First-principles data

LAK + Landauer transport gives the fcc Cu Σ9 (221)[1-10] symmetrical tilt grain boundary containing Ni (substitutional solute on the Cu site, 5.21 atoms nm⁻²) (remark: the same calculation in r2SCAN missed its lab check on pure metals' clean boundaries; the solute hardly binds there; the solute's site lies off the boundary plane; may not be converged) a solute contribution to the specific grain boundary resistance of 0.065 fΩ m², an AR of 0.320 fΩ m², an average reflection probability R of 26.7 % and a Landauer conductance per unit cross-sectional area of 0.8344 ×10¹⁵ S/m². r2SCAN + Landauer transport gives fcc Rh asymmetric Σ75 grain boundary (3 -4 0)/(2 -11 10) (52.2°) with interstitial O (site no. 116 of 164 in order of increasing energy from a machine-learning potential, 0.92 solutes per nm²) (remark: this method missed its lab check on pure metals' clean boundaries) a solute contribution to the specific grain boundary resistance of 0.038 fΩ m², an AR of 0.452 fΩ m², an average reflection probability R for electrons incident from the (3 -4 0) grain of 51.5 %, an average reflection probability R for electrons incident from the (2 -11 10) grain of 51.0 % and a Landauer conductance per unit cross-sectional area of 1.135 ×10¹⁵ S/m². PBEsol + Landauer transport gives C in the core of a Σ7 (0001) twist GB in hexagonal close-packed Ru (interstitial, 2.26 solute atoms/nm²) (remark: the same calculation in r2SCAN missed its lab check on pure metals' clean boundaries; the solute changed the boundary's structure; may not be converged) a solute contribution to the specific grain boundary resistance of -0.041 fΩ m², an AR of 0.584 fΩ m², an average reflection probability R of 49.5 % and a Landauer conductance per unit cross-sectional area of 0.8469 ×10¹⁵ S/m². r2SCAN + Landauer transport gives C at the Σ13(510)[001] symmetric tilt GB in bcc Mo (interstitial, 3.95 solute atoms/nm²) (remark: this method missed its lab check on pure metals' clean boundaries; may not be converged) a solute contribution to the specific grain boundary resistance of 0.296 fΩ m², an AR of 0.884 fΩ m², an average reflection probability R of 52.2 % and a Landauer conductance per unit cross-sectional area of 0.5905 ×10¹⁵ S/m². PBEsol + Landauer transport predicts that P substituting for Al at the Σ3 (111)[1-10] symmetric tilt grain boundary in CsCl-type NiAl (segregant areal density 1.76 nm^-2) (remark: the same calculation in r2SCAN missed its lab check on pure metals' clean boundaries; may not be converged) has a solute contribution to the specific grain boundary resistance of 0.089 fΩ m², an AR of 0.769 fΩ m², an average reflection probability R of 45.5 % and a Landauer conductance per unit cross-sectional area of 0.5913 ×10¹⁵ S/m². r2SCAN + Landauer transport predicts that the Cu-decorated Σ3(111)/[1-10] coherent twin GB in fcc-Ir (substitutional solute on the Ir site, 1.3 atoms nm⁻²) (remark: this method missed its lab check on pure metals' clean boundaries; may not be converged) has a solute contribution to the specific grain boundary resistance of 0.0986 fΩ m², an AR of 0.196 fΩ m², an average reflection probability R of 27.1 % and a Landauer conductance per unit cross-sectional area of 1.380 ×10¹⁵ S/m². r2SCAN + Landauer transport gives interstitial O at the 104° (2 -3 5)/(-1 0 -1) asymmetric grain boundary in MnP-type NiSi (site no. 141 of 156 in order of increasing energy from a machine-learning potential, 0.79 solutes per nm²) (remark: this method missed its lab check on pure metals' clean boundaries; may depend on the cell's size; may not be converged) a solute contribution to the specific grain boundary resistance of 0.050 fΩ m², an AR of 1.98 fΩ m², an average reflection probability R for electrons incident from the (2 -3 5) grain of 52.6 %, an average reflection probability R for electrons incident from the (-1 0 -1) grain of 56.1 % and a Landauer conductance per unit cross-sectional area of 0.2739 ×10¹⁵ S/m². r2SCAN + Landauer transport predicts that the Ti-on-Al substitutional defect at a CsCl-type RuAl Σ5 (310)[001] symmetric tilt CSL boundary (segregant areal density 1.18 nm^-2) (remark: this method missed its lab check on pure metals' clean boundaries; the solute hardly binds there; the solute's site lies off the boundary plane; may not be converged) has a solute contribution to the specific grain boundary resistance of 0.030 fΩ m², an AR of 2.42 fΩ m², an average reflection probability R of 76.0 % and a Landauer conductance per unit cross-sectional area of 0.3141 ×10¹⁵ S/m². r2SCAN + Landauer transport gives the L12 Al₃Sc Σ5 (310)[001] symmetric tilt boundary with Si replacing Al (segregant areal density 1.89 nm^-2) (remark: this method missed its lab check on pure metals' clean boundaries; may not be converged) a solute contribution to the specific grain boundary resistance of -0.020 fΩ m², an AR of 1.77 fΩ m², an average reflection probability R of 50.5 % and a Landauer conductance per unit cross-sectional area of 0.2861 ×10¹⁵ S/m².